Crystal	Symmetry	System	Functional	Remark	Result
I in place of one Al atom 5.3 Å below the Al-terminated Al3Ta(110) surface	-	-	r2SCAN+rVV10 on rescaled rev-vdW-DF2 geometries	the same calculation in rev-vdW-DF2 missed its lab check on pure metals	I_Al defect formation energy with chemical potentials fixed by gas-phase HI minus ½ H₂ for I and the elemental solid for Al 4.46 eV
amorphous SiO2 with 4.1 OH per nm²	-	reaction O-H* + HfCl4 → O-HfCl3* + HCl, 1.45 nm² cell, gas at 10 Pa	transition-state theory on r2SCAN+rVV10	not checked against measurements; one patch of a glass that a learned potential made; the slab has a lower form	kB T² d ln k_des/dT for the gaseous product at 250 °C 0.42 eV; log10(A_des / s⁻¹) for the gaseous product at 250 °C 15.6; log10[k_des(product) (s⁻¹)] at 250 °C 11.6
(2×1)-reconstructed Si(100) carrying one H on every dimer atom	-	etch step (*Si)2(*SiH)Si(OH) + H2O(g) → (*Si)2Si(OH)2 + *SiH2 (H2O breaking the Si-Si dimer bond), 1.18 nm² surface cell	RPBE//r2SCAN+rVV10	not checked against measurements	adsorption energy before reaction (negative if bound) -0.16 eV; reaction energy relative to the separated reactants -0.39 eV
freestanding HfO₂ membrane with (001) faces and 6 cation layers, derived from the polar oIII polymorph (Pca2_1)	-	polar axis c, 1×2 cell, with 2 × (OH⁻ added on the positive face and H⁺ added on the negative face), doped with 1 Nb for Hf and 1 N for O per 52 Å² cell, dopants in the middle layers	LDA on r2SCAN+rVV10 geometries	not checked against measurements	solution energy (taking up monoclinic NbON and giving off monoclinic HfO2) 0.580 eV per Nb
AlSb	F-43m	P on Al's site, in the growth that favours it most, with chemical potentials relative to the elements of -0.98 eV for P and -0.48 eV for Al	r2SCAN+rVV10 with HSE06 band edges	not checked against measurements	energy of defect formation with the Fermi level at the gap centre 2.72 eV
4H-SiC	P6₃mc, No. 186	aluminum incorporated on the carbon sublattice, 4H, hex. C site, net charge -1, excl. free-carrier scattering, orientation avg.	r2SCAN + T-matrix and Boltzmann transport	this method missed its lab check on dopants that give free carriers; the defect's scattering is probably a little low; rough, as it's largely extrapolated to long waves	lattice thermal conductivity (LTC) with 1 × 10^21 defects/cm^3 at T = 300 K 91.2 W m⁻¹ K⁻¹
reaction MoCl5(g) + 5 Zn(C2H5)2(g) → Mo(s) + 5 Zn(C2H5)Cl(g) + 5 C2H4(g) + 5/2 H2(g)	-	-	rev-vdW-DF2	this method missed its lab check, putting depositions too far uphill	reaction energy without zero-point or thermal corrections -0.01 eV; thermodynamic driving force as ΔG of reaction at 200 °C, each gas at 1 bar -4.91 eV; thermodynamic driving force as ΔG of reaction at 300 °C, each gas at 1 bar -5.78 eV; thermodynamic driving force as ΔG of reaction at 400 °C, each gas at 1 bar -6.65 eV
fragmentation of surface-bound COH into surface-bound OH and a carbon adatom on the silicon-terminated (021) face of C49 TiSi₂ (axes chosen so that a < c < b)	-	-	rev-vdW-DF2	not checked against measurements	ΔrE for separately adsorbed species -1.97 eV
gaseous HNO⁻	-	doublet, anion of: nitroxyl	ωB97X-D3(BJ)	-	harmonic frequency ω_1 (of 3 modes, lowest first) 1232 cm⁻¹; harmonic frequency ω_2 (of 3 modes, lowest first) 1446 cm⁻¹; harmonic frequency ω_3 (of 3 modes, lowest first) 2927 cm⁻¹
the gas-phase oxidative addition CoCp(CO) + N2H4 → Co(NH2)2Cp(CO)	-	-	ωB97X-D3(BJ)	-	N···N separation in the product (cleaved bond) 2.62 Å; residual Mayer bond order of the cleaved N-N bond in the product 0.00; Co-N distance (shorter new bond in the product) 1.91 Å; Co-N Mayer bond order (shorter new bond in the product) 0.99; Co-N distance (longer new bond in the product) 1.92 Å; Co-N Mayer bond order (longer new bond in the product) 0.97
gas-phase dissociative electron attachment e⁻ + SiMe3(OEt) → SiMe2(OEt) + CH3⁻	-	-	r2SCAN-D4//ωB97X-D3(BJ)	not checked against measurements	thermodynamic energy threshold E_thr at 0 K 3.79 eV
the aqueous cleavage of the Ga-O bond of Ga(OH)2(H2O)-OZn(OH)(H2O)2 (a cluster model of an oxide of In, Ga, Zn or Sn, such as IGZO or ITO) by OH⁻	-	3 further explicit waters, etchant at 1 mol/L, hydrolysis	ωB97M-V/C-PCM//B3LYP-D4	this method missed its lab check; the metal has fewer neighbors than in many solids, so may react far more easily than its film; the metal may hold too few waters; ωB97M-V's barriers on metals are below measured ones; forms with a further bridge, which can be much lower, were left out	effective activation Gibbs energy at 25 °C (maximum rise above the lowest preceding minimum, reactants included) 39.6 kJ mol⁻¹; log₁₀(k_TST/s⁻¹) per bond (25 °C, [etchant] = 1 M) 5.8
V_O with added F near the a-HfO₂/a-InGaZnO₄ interface	-	z = 6.3 Å into amorphous InGaZnO₄, with z = 0 at interface 1	HISS	one site in one model; a nearby site is lower; a lower state of another sort isn't counted; a lower structure may be missing; not checked against measurements	binding energy of F relative to a free F atom (positive if bound), Fermi level at the VBM of amorphous InGaZnO₄ 2.28 eV; dissociation energy for release of a free F atom, EF at midgap of a-InGaZnO₄ 4.06 eV
In-Ga-Zn oxide (amorphous, 4:2:3 metal atomic ratio)	-	O atom (neighbours Ga at 1.87 Å (which has 4 O), In at 2.13 Å (6 O), In at 2.16 Å (5 O)), no defects, quench #6	HSE06 ΔSCF on r2SCAN geometries	not checked against measurements; a learned potential made the glass	O 1s chemical shift in binding energy, referenced to the average of all O sites in the defect-free film 0.01 eV
reaction of the F⁻ anion with SiH(GeH₃)₂–GeH₃ (model compound for SiGe) that cleaves the Si–Ge linkage in water	-	3 additional explicit waters, etchant concentration 1 mol/L, associative mechanism, alternative to the lowest-energy path located	PBE0-D3(BJ)/SMD//B3LYP-D4	this method missed its lab check; rough, as a constrained structure stands in for a saddle; ωB97M-V's barriers for Ge and SiGe are far above those from measured etch rates	effective activation Gibbs energy at 25 °C (maximum rise above the lowest preceding minimum, reactants included) 109.0 kJ mol⁻¹
amorphous InGaZnO₄ with a low mass density of 4.75 g cm⁻³	-	O atom (bonded to 3 In and 1 Zn; 3.17 Å from the defect) at interstitial H (charge +1; as a hydroxyl; nearest metals Zn at 2.5 Å, Ga at 2.6 Å, Zn at 2.6 Å, In at 2.6 Å and In at 2.8 Å)	LAK on r2SCAN geometries	such values missed their lab check; a learned potential made the glass	NQCC C_Q for ¹⁷O -0.81 MHz
Si(110), with one H on each top Si atom versus amorphous SiO2 with 4.1 OH per nm²	-	initial uptake of AsH3 with no inhibitor, precursor pressure at the surface 10 Pa	transition-state theory on ωB97M-V//r2SCAN+rVV10 (no better than guessing on published processes)	r2SCAN+rVV10 missed its lab check on sticking probabilities; first steps on ideal surfaces, not a film's selectivity; one patch of a glass that a learned potential made; the limits are for a further step that takes 1 s or no time; the slab has a lower form; this approach missed its lab check on selectivity	lower limit of log10 of the uptake rate on H-terminated Si(110) over that on SiO2 (400 °C) -1.0; lower limit of log10 of the uptake rate on H-terminated Si(110) over that on SiO2 (500 °C) -1.5; lower limit of log10 of the uptake rate on H-terminated Si(110) over that on SiO2 (600 °C) -1.3; upper limit of log10 of the uptake rate on H-terminated Si(110) over that on SiO2 (400 °C) 2.3; upper limit of log10 of the uptake rate on H-terminated Si(110) over that on SiO2 (500 °C) 1.4; upper limit of log10 of the uptake rate on H-terminated Si(110) over that on SiO2 (600 °C) 1.2
AlMe2Cl adsorbed on hydroxylated MgO(111), with 13.1 bridging OH per nm²	-	not dissociated, surface concentration 1.09E14 cm-2	r2SCAN+rVV10	not checked against measurements	adsorption energy referenced to half a gas-phase [AlMe2Cl]2 molecule -1.34 eV
freestanding ZrO₂ membrane with (101) faces and 8 cation layers, derived from the polar oIII polymorph (Pca2_1)	-	polar axis ∥ c, 3 O_ads (peroxide)/37 Å² on each face	r2SCAN+rVV10	not checked against measurements	parent-crystal ΔE vs. bulk monoclinic (P21/c) 34.8 meV per cation; vacuum level offset ΔE_vac (positive polar face minus negative polar face) -1.95 eV; ionization energy shift with respect to the bare film (referenced to the bulk band edge, average of both faces) 1.26 eV
Cu(111) slab, initially bare, with F surface coverage of 4.6 atoms per square nanometre	-	0.66 nm² surface cell	r2SCAN+rVV10	-	nbb,broken per simulation cell 0.0
barium nickel phosphide BaNi₂P₄	Immm, No. 71	r²SCAN geometry, a < b < c setting	LAK	-	average carrier speed at the Fermi level 5.61 ×10⁵ m/s
reaction 2 RuH2(PF3)4(g) + 3/2 Si2H6(g) → Ru2Si3(s) + 8 PF3(g) + 13/2 H2(g)	-	-	optB88-vdW//rev-vdW-DF2	this method missed its lab check, putting depositions too far uphill	reaction energy without zero-point or thermal corrections 0.90 eV; thermodynamic driving force as ΔG of reaction at 200 °C, each gas at 1 bar -6.91 eV; thermodynamic driving force as ΔG of reaction at 300 °C, each gas at 1 bar -8.37 eV; thermodynamic driving force as ΔG of reaction at 400 °C, each gas at 1 bar -9.82 eV
clean Ru(0001) surface	-	MoCl5 adsorbed on a full inhibitor layer of butylphosphonic acid (bound by BuPO3H2 → PC4H10O3* + ½ H2; 5.7 per nm²), less one molecule per cell,, 1.57 nm² periodic slab, gas held at 10 Pa	transition-state theory on r2SCAN+rVV10	not checked against measurements; each molecule is taken to wait as the bound ion; the adsorbed precursor is ionized, so this holds only at about one per cell; the reference layer relaxed to a lower form; with estimated vibrations	log10 of the equilibrium fractional coverage by the intact molecule at 400 °C, ignoring reactions 0.0
fluorite-type CoSi2	Fm-3m	Ag on Co's site	RPBE	not checked against measurements	isotropic elastic dipole (positive for lattice expansion) 13.3 eV
one W atom on a free-standing 1H-WSe₂ monolayer with an Se tetravacancy, two adjacent sites vacant in both the top and bottom faces	-	-	HSE06+rVV10 on r2SCAN+rVV10 geometries	not checked against measurements; leaving the opening costs more	permeation barrier across the sheet, referenced to the landing site 1.07 eV
Mo((CH3)3CN)(N(CH3)2) adsorbed on Si-terminated tetragonal MoSi2(112)	-	-	rev-vdW-DF2	-	q_ads (Bader) -1.12 e; work-function difference between the surface with and without the adsorbate, one adsorbate per 1.24 nm² -0.98 eV; ω_max of the adsorbate (harmonic) 3012 cm⁻¹
the reaction AlF2* → AlF* + F* on Rh(111)	-	-	rev-vdW-DF2	-	Al-F bond length in the transition state (breaking bond) 3.57 Å; magnitude of the TS imaginary frequency with the slab atoms held fixed 70 cm⁻¹; transition-state net Bader charge of the adsorbate 0.55 e; zero-point vibrational energy correction to the forward reaction barrier -0.02 eV
aqueous-phase Si–F hydrolysis of Si(OH)₃-F by H2O	-	neat H₂O, associative path, 3 added explicit H₂O	B3LYP-D4/C-PCM	this method missed its lab check	free-energy increase ΔG at 25 °C between the two states identified by ωB97M-V as setting the barrier 71.4 kJ mol⁻¹
bare Ru(0001) versus methylated amorphous SiO2 (a model of SiOCH), with 2.8 Si-CH3 and 1.4 OH per nm²	-	initial uptake of tricarbonyl(trimethylenemethane)ruthenium after the inhibitor thiophene (100 Pa; a full layer wherever it stays), precursor at 10 Pa	transition-state theory on rev-vdW-DF2//r2SCAN+rVV10 (no better than guessing on published processes)	this method missed its lab check on sticking probabilities; first steps on ideal surfaces, not a film's selectivity; one patch of a glass that a learned potential made; the limits are for a further step that takes 1 s or no time; the slab may have a lower form; this approach missed its lab check on selectivity; uptake on Ru(0001) may be too high; uptake on SiOCH may be too low	lower bound on the uptake rate on Ru(0001) relative to that on SiOCH at 250 °C, as log10 4.3; lower bound on the uptake rate on Ru(0001) relative to that on SiOCH at 350 °C, as log10 1.9; upper limit of the log10 uptake-rate ratio Ru(0001)/SiOCH at 250 °C 6.6; upper limit of the log10 uptake-rate ratio Ru(0001)/SiOCH at 350 °C 7.7
polar orthorhombic (Pca21) Hf0.5Zr0.5O2 with Gd on 3.12% of the cation sites and Ta on 3.12% of the cation sites	-	stress-free, one quasi-random Hf15Zr15GdTaO64 cell, uniform polarization reversal with oxygen crossing the cation planes, through Pbcm	r2SCAN+rVV10	-	average anion displacement relative to the cations 0.693 Å; average effective charge carried by an anion during switching -2.03 e
amorphous In-Ga-Zn oxide (In:Ga:Zn = 10:1:1)	-	O atom (bonded to 3 In and 1 Ga; 2.52 Å from the defect) at interstitial H (charge -1; as a hydroxyl; nearest metals In at 2.6 Å, Ga at 2.7 Å, In at 2.7 Å, In at 2.7 Å and In at 2.8 Å)	HSE06 on r2SCAN geometries	such values missed their lab check; a learned potential made the glass; it may ionize in a larger cell; metals trap two of the electrons, and in HSE06 such forms are almost never as stable as charge +1	NQCC C_Q for ¹⁷O 2.41 MHz
tetragonal SnO2 (P42/mnm) with 4.17% of the Sn atoms replaced by Pb (1.1×10²¹ cm⁻³)	-	periodic array of neutral dopants, at the undoped r2SCAN lattice, no spin-orbit coupling	HSE06 on r2SCAN geometries	not checked against measurements	doped-to-undoped conduction band velocity ratio at the filling level for one electron per dopant, corrected for supercell band folding 0.97; unfolded conduction band (CB) weight at the Fermi level for an electron density equal to the dopant density 83 %; Pb character of the conduction band at the Fermi level corresponding to one electron per dopant 14 %; projection of the pristine host conduction band onto the atom the dopant replaces, at the Fermi energy assuming one electron per dopant 2.3 %